Calculated properties

LC-ωPBE-D3(BJ)/SMD//B3LYP-D4 gives the aqueous oxidation of the Si-Si bond of SiH(OSiH3)(SiH3)-SiH3 (a cluster model of silicon's native oxide) by peracetic acid with HF (multi-step oxidation pathway, 3 extra explicit waters, 1 mol L⁻¹ pre-associated etchant) (remark: this method missed its lab check; the change with temperature is unreliable) a base-10 logarithm of the per-bond Eyring rate in s⁻¹ at 80 °C and a pre-associated etchant concentration of 1 mol L⁻¹ of -4.5.
r²SCAN predicts that AlN, layered hexagonal, buckling suppressed by constraint, cation-site dopants Mg (16.7%) and Zr (16.7%) (on a wurtzite-phase (0001) template at +3% epitaxial strain, single quasirandom Al32Mg8Zr8N48 supercell) (remark: not checked against measurements) has a relative energy (wurtzite film = 0) of 99.0 meV per formula unit.
optB86b-vdW on r2SCAN geometries predicts that Si migration by the vacancy mechanism in Ni2Al3 (P-3m1) (on Ni's site, paired with a vacancy of Ni) (remark: the same calculation in r2SCAN missed its lab check; the whole cell distorts, so it may depend on the cell's size; an upper bound) has an activation energy of diffusion at a fixed vacancy concentration of 2.46 eV.
GGA-PBEsol gives the band of the Mo-N stretch of N bonded to C and Mo (mixed with the C-N stretch of N bonded to C and Mo; rock of CH3 bonded to C; one mode per cell) at the reacting site after the step O-H* + Mo(NtBu)2(NMe2)2 → O-Mo(NtBu)2(NMe2)* + HNMe2 on (101) surface of α-cristobalite SiO2 with 4.9 Q³ silanols/nm² (1.6 nm² surface cell) (remark: such values missed their lab check in r2SCAN+rVV10; the product may have lower forms) a ν̃_harm of 1095 cm-1.
LAK on r2SCAN geometries predicts that an In atom (bonded to 5 O; to 6 O without the defect; 2.77 Å from the defect) at an O vacancy (charge +2; the missing O was bonded to 4 In and 1 Zn; nearest metals Zn at 2.3 Å, In at 2.4 Å, In at 2.4 Å, In at 2.5 Å and In at 2.8 Å) in amorphous indium zinc oxide with an atomic In:Zn ratio of 2:1 (remark: such values missed their lab check, which had only other elements; a learned potential made the glass; includes a lasting rearrangement of the glass) has a C_Q (e²qQ/h) of ¹¹⁵In of 257 MHz.
harmonic transition-state theory on optB88-vdW//rev-vdW-DF2 gives the reaction HCOOH* → HCO* + OH* on Mo(321) precovered with 10.8 F per nm² (1.11 nm² cell) (remark: the same calculation in rev-vdW-DF2 missed its lab check on clean surfaces' barriers; the layer rearranges into a higher form than its reference, and a lower one may exist) a lg(k_rev/s⁻¹) at 300 °C, site-normalised, unit coverages of 0.7.
transition-state theory on RPBE with r2SCAN+rVV10's prefactor predicts that a single copper adatom on Al(111) whose surface layer is a quarter Sn (remark: not checked against measurements; the adatom is metastable, as it's lower once it enters or rearranges the surface; the added element's arrangement is assumed; the prefactor is assumed, and may be tenfold off) has an exchange frequency per pathway with a surface atom at 25 °C of 2e+06 s⁻¹, an exchange frequency per pathway with a surface atom at 100 °C of 3.6e+07 s⁻¹, an exchange frequency per pathway with a surface atom at 250 °C of 9.9e+08 s⁻¹ and an exchange frequency per pathway with a surface atom at 400 °C of 6.3e+09 s⁻¹.
rev-vdW-DF2 gives the reaction H2* → 2 H* on Al-terminated γ-TiAl(110) precovered with 7.3 I per nm² (1.37 nm² cell) (remark: this method missed its lab check on clean surfaces' barriers; the surface itself rearranges; the layer rearranges into a lower form than its reference; an adsorbed state may be short-lived; counts from the reactant's rearranged layer; the search may have missed a lower arrangement of the layer; may include a further rebuilding of the surface; the saddle is mainly another motion than the bond's breaking) an energy barrier for the surface reaction from the adsorbed initial state of 0.82 eV and a reverse reaction barrier with respect to separately adsorbed products of 2.73 eV.